Calculated properties

[DFT-r2SCAN] CaPdSb in Pnma: elastic modulus c11 = 106 GPa, elastic modulus c12 = 40.2 GPa, elastic modulus c13 = 49.1 GPa, elastic modulus c22 = 143 GPa, elastic modulus c23 = 72.4 GPa, elastic modulus c33 = 132 GPa
[DFT-r2SCAN] Ni2GeS3 in Cc: NN Ni–S separation = 2.18 angstrom, NN Ge–S separation = 2.28 angstrom
[DFT-r2SCAN] InAu3Ag2 in Pmmn: DOS(E_F) (with SOC) = 0.28 per eV per atom
[r2SCAN+rVV10] AgAl2Te3Br in Cm: n-type DOS effective mass = 0.79 m_0, effective density of states in the conduction band at 300 K = 1.8e+19 cm^-3, energy distance from the lowest conduction band to the next = 0.18 eV, hole mass = 0.64 m_0, density-of-states mass m_d* for holes = 1.5 m_0, valence band effective density of states N_v at 300 K = 4.4e+19 cm^-3
[DFT-r2SCAN] IrF4 in Fdd2: iridium 5d occupation number per atom = 6.5, band center ε_5d − E_VBM of occupied Ir states = -3.38 eV, fluorine 2p occupation number per atom = 5.5, band center ε_2p − E_VBM of occupied F states = -4.95 eV
[r2SCAN+rVV10] C26H22N6 in P-1: elastic modulus c11 = 21.1 GPa, elastic modulus c12 = 12.3 GPa, elastic modulus c13 = 6.1 GPa, elastic modulus c22 = 23.4 GPa, elastic modulus c23 = 8.7 GPa, elastic modulus c33 = 28.3 GPa
[r2SCAN+rVV10] U2Se3S in C2/m: V_zz(S) = -1.18 ×10²¹ V/m², quadrupole asymmetry parameter for sulfur = 0.25, S quadrupolar coupling constant C_Q (absolute value) = 1.97 MHz, highest pure quadrupole resonance frequency of sulfur = 0.996 MHz
[DFT-r2SCAN] SrLa2Zn in P4/mmm: bare Drude plasma energy = 3.18 eV, lowest principal unscreened plasma frequency = 2.92 eV, energy of the lowest-lying plasmon = 10.33 eV, −ε_1/ε_2 at 633 nm = 0.49, solar absorptivity of the opaque material = 37 %, fraction of daylight transmitted by a 10-nm-thick film = 33 %
[r2SCAN+rVV10] C8H14ClN3O4S in P2_1: n-type DOS effective mass = 22 m_0, effective density of states in the conduction band at 300 K = 2.6e+21 cm^-3, energy distance from the lowest conduction band to the next = 0.00 eV, hole mass = 6.8 m_0, density-of-states mass m_d* for holes = 9.1 m_0, valence band effective density of states N_v at 300 K = 6.9e+20 cm^-3
[DFT-r2SCAN] La2CN3I in Cmmm: energy separation between the two highest valence bands = 0.34 eV
[r2SCAN shifted to the HSE06 gap] BiAc2K3O6 in C2/m: optical absorption edge at 1 μm⁻¹ (direct transitions only) = 4.62 eV, calculated energy difference ΔE (absorption onset minus band gap) = 0.00 eV, optical absorption edge at 10 μm⁻¹ (direct transitions only) = 4.64 eV, direct absorption coefficient at 589 nm = 0.00 per μm, photovoltaic efficiency limit of a 0.5 μm film from direct optical transitions = 0.0 %
[r2SCAN+rVV10] Y6C2I7 in C2/m: ρλ along the worst axis = 649 ×10⁻¹⁶ Ω m², charge-current spin polarization P_j = -55 %